Simulation summary

Compound, Space group, Case, Functional, Remark, Result
ZrTiSi2, "Pmc21, orthorhombic", -, PBEsol, -, density of states within about 0.4 eV of the Fermi level 0.372 states/eV per atom; shear modulus (Hill average) 98.47 GPa; Young's modulus (Hill average) 242.9 GPa; Poisson's ratio (Hill average) 0.234; longitudinal speed of sound in a polycrystal 7.478 km/s; transverse speed of sound in a polycrystal 4.409 km/s
ScBiS3, "R3c, rhombohedral", "+1.6% strain along the [1-100] axis, no transverse cell relaxation", PBEsol, without LO-TO splitting, highest zone-center phonon frequency 329 cm-1
MgGa2PbN4, "I-42m, tetragonal", -, LDA, -, hole mass (harmonic mean over directions) 0.288 m_e
NbMo2Si6, C222, +1% biaxial strain in the (001) plane, SevenNet-0 (machine-learned potential), without LO-TO splitting, highest zone-center phonon frequency 384 cm-1
ScRhPt2, "P4/mmm, tetragonal", uniaxial strain ε = +1% along [100], PBEsol, without LO-TO splitting, highest zone-center phonon frequency 246 cm-1
AgSnGaF6, "P3, trigonal", "(0001) biaxial strain, ε = -1.5%", HSE06, -, calculated band gap 4.98 eV
ScRhPtSn, "I-4m2, tetragonal", -, rev-vdW-DF2, -, formation energy -0.76 eV/atom
YScCu2O2S2, "P4mm, tetragonal", -, PBEsol, -, hole mass (harmonic mean over directions) 0.737 m_e
Zr2SSeTe2, "P3m1, trigonal", -, rev-vdW-DF2, -, bulk modulus 31 GPa
AlGaP2, "Pmn21, orthorhombic", -, LDA, -, volume 20.9 Å³/atom
Ba2Se3, "I41md, tetragonal", -, LDA, -, volume 29.6 Å³/atom
La5Ta2O12, C2/m, -, r2SCAN, -, volume 15.6 Å³/atom
LiTaNb2O8, "Cm, monoclinic", -, PBEsol, -, volume 13.3 Å³/atom
HgZnS2, "Pna21, orthorhombic", -, LDA, -, volume 21.5 Å³/atom
BaMg2O3, Immm, -0.8% biaxial strain in the (100) plane, PBEsol, -, "energy relative to the unstrained cell 1.056 meV/atom; mean in-plane stress, positive in tension -1.447 GPa"
InSc3Ag2, P4/mmm, -, PET-MAD-S 1.6 (machine-learned potential), -, elastic constant C44 49.89 GPa; Poisson's ratio (Hill average) 0.301; longitudinal speed of sound in a polycrystal 4.295 km/s; transverse speed of sound in a polycrystal 2.291 km/s; elastic Debye temperature 277.3 K